With r2SCAN+rVV10 with HSE06 band edges, we obtain for Au(111) on WO3(010) (monoclinic tungsten trioxide structure) an electron Schottky barrier of 0.279 eV.